Computed values

| crystal | space group | system | theory | remark | result |
|---|---|---|---|---|---|
| TiMoSi2 (titanium molybdenum silicide) | Pmc2_1 | +1.5% biaxial strain in the (100) plane | DFT (PBE) | - | d_max from Ti to its first coordination shell 2.678 Å; lattice strain Δd/d_0 of the (100) planes -1.902 % |
| ordered Zr0.5Ti0.5H | Pmmm | - | DFT (PBE) | - | d_max from Ti to its first coordination shell 1.891 Å |
| Ti5CN4 | C2/m | -2% biaxial strain in the (001) plane | DFT (PBEsol) | - | d_max from Ti to its first coordination shell 2.143 Å; lattice strain Δd/d_0 of the (001) planes 1.069 % |
| TiV2NbO8 | Cmmm | +1.2% biaxial strain in the (100) plane | r2SCAN meta-GGA | - | d_max from Ti to its first coordination shell 1.973 Å; lattice strain Δd/d_0 of the (100) planes -0.391 % |
| ZrGa2-type Al2Ti | - | +1.5% biaxial strain in the (001) plane | DFT (PBEsol) | - | d_max from Ti to its first coordination shell 3.043 Å; lattice strain Δd/d_0 of the (001) planes -1.051 % |
| HfZrTi2O8 (hafnium zirconium titanium oxide) | C222 | -1.5% biaxial strain in the (001) plane | DFT (PBEsol) | - | d_max from Ti to its first coordination shell 1.975 Å; lattice strain Δd/d_0 of the (001) planes 1.783 % |
| ordered Zr0.25Ti0.75Si | Pm | +0.5% biaxial strain in the (001) plane | r2SCAN meta-GGA | - | d_max from Ti to its first coordination shell 2.846 Å; lattice strain Δd/d_0 of the (001) planes -0.407 % |
| ZrTiSe4 | P2/m | +0.75% biaxial strain in the (100) plane | r2SCAN+D3(BJ) | - | d_max from Ti to its first coordination shell 2.582 Å; lattice strain Δd/d_0 of the (100) planes -0.403 % |
| ZrTiNb2N4 (zirconium titanium niobium nitride) | C2/m | +1% uniaxial strain along [100] | DFT (PBE) | - | d_max from Ti to its first coordination shell 2.228 Å; mean transverse strain ε_trans -0.305 % |
| ordered Zr0.5Ti0.5O2 | Pmn2_1 | -1.5% biaxial strain in the (001) plane | DFT (PBE) | - | d_max from Ti to its first coordination shell 2.029 Å; lattice strain Δd/d_0 of the (001) planes 1.824 % |
| TiO2(B) | - | +3.6% uniaxial strain along [001] | DFT (PBE) | - | d_max from Ti to its first coordination shell 2.232 Å; mean transverse strain ε_trans -1.042 % |
| TiSO5 | Pnma | at 1.5 GPa | DFT (PBEsol) | - | d_max from Ti to its first coordination shell 2.085 Å; volume strain ε_V -1.434 % |
| orthorhombic NiTiSi | - | at 9 GPa | DFT (PBE) | - | d_max from Ti to its first coordination shell 2.853 Å; volume strain ε_V -4.573 % |
| TiTa2NbC4 (titanium tantalum niobium carbide) | Cm | +3% biaxial strain in the (010) plane | DFT (PBEsol) | - | d_max from Ti to its first coordination shell 2.262 Å; lattice strain Δd/d_0 of the (010) planes -1.573 % |
| La2ZrTiO7 (lanthanum zirconium titanium oxide) | Cmc2_1 | - | DFT (PBEsol) | - | d_max from Ti to its first coordination shell 2.223 Å |
| TiGe2O6 | C2 | +0.75% biaxial strain in the (001) plane | DFT (PBEsol) | - | d_max from Ti to its first coordination shell 1.808 Å; lattice strain Δd/d_0 of the (001) planes -0.222 % |
| Pb3ZrTi2O9 (lead zirconium titanium oxide) | Pmm2 | - | DFT-LDA | - | d_max from Ti to its first coordination shell 1.997 Å |
| ordered TiSi0.625Ge0.375 | P2/m | +4.5% biaxial strain in the (001) plane | DFT (PBEsol) | doubtful | d_max from Ti to its first coordination shell 3.243 Å |
| ordered Hf0.25Ti0.75O2 | Cmmm | -0.5% biaxial strain in the (001) plane | DFT (PBEsol) | - | d_max from Ti to its first coordination shell 2.000 Å; lattice strain Δd/d_0 of the (001) planes 0.329 % |
| intermetallic Ti3MoAl8 | Amm2 | +0.75% uniaxial strain along [100] | r2SCAN meta-GGA | - | d_max from Ti to its first coordination shell 3.055 Å; mean transverse strain ε_trans -0.204 % |
| TiRuO4 (titanium ruthenium oxide) | P2_1/c | at 2.5 GPa | DFT (PBEsol) | - | d_max from Ti to its first coordination shell 2.033 Å; volume strain ε_V -0.889 % |
| BaSrTi2O6 | Pm | -0.8% biaxial strain in the (100) plane | DFT (PBEsol) | - | d_max from Ti to its first coordination shell 2.157 Å; lattice strain Δd/d_0 of the (100) planes 1.194 % |
| TiMoVN3 (titanium molybdenum vanadium nitride) | Imm2 | at 9 GPa | r2SCAN meta-GGA | - | d_max from Ti to its first coordination shell 2.094 Å; volume strain ε_V -2.668 % |
| Ti4HfC2N3 | Imm2 | +1% biaxial strain in the (001) plane | DFT (PBE) | - | d_max from Ti to its first coordination shell 2.250 Å; lattice strain Δd/d_0 of the (001) planes -0.521 % |
| KTiOTe | Pmm2 | +1% biaxial strain in the (010) plane | DFT (PBE) | - | d_max from Ti to its first coordination shell 1.946 Å; lattice strain Δd/d_0 of the (010) planes -0.985 % |
| Hf2TiMoC4 (hafnium titanium molybdenum carbide) | C2/m | -1% uniaxial strain along [010] | r2SCAN meta-GGA | - | d_max from Ti to its first coordination shell 2.212 Å; mean transverse strain ε_trans 0.212 % |
| Pb3HfTi2O9 (lead hafnium titanium oxide) | Cmmm | - | r2SCAN meta-GGA | - | d_max from Ti to its first coordination shell 2.013 Å |
| Ti2MoN3 (titanium molybdenum nitride) | Immm | at 8 GPa | r2SCAN meta-GGA | - | d_max from Ti to its first coordination shell 2.122 Å; volume strain ε_V -2.403 % |
| ordered TiGa0.5Al0.5 | Pmm2 | -1.5% uniaxial strain along [100] | DFT-LDA | - | d_max from Ti to its first coordination shell 2.803 Å; mean transverse strain ε_trans 0.400 % |
| Ba2SrTi3O9 (barium strontium titanium oxide) | Cmmm | at 10 GPa | DFT (PBEsol) | - | d_max from Ti to its first coordination shell 1.963 Å; volume strain ε_V -4.812 % |
| BaCa2Ti3O9 (barium calcium titanium oxide) | Cmmm | +1% biaxial strain in the (100) plane | DFT (PBEsol) | - | d_max from Ti to its first coordination shell 1.967 Å; lattice strain Δd/d_0 of the (100) planes -0.671 % |
| Ti3Co2NiSi3 (titanium cobalt nickel silicide) | Amm2 | - | DFT (PBE) | - | d_max from Ti to its first coordination shell 3.141 Å |